Simulation summary

When monoclinic Ga$_{3}$AlP$_{3}$As (Cm) is calculated with MS2 (remark: doubtful: it includes the strain energy of another functional's geometry), the enthalpy of formation is -0.48 eV per atom.
We ran WC on trigonal Cu$_{2}$ZrP$_{2}$ (P-3m1) and found that its enthalpy of formation is -0.72 eV per atom.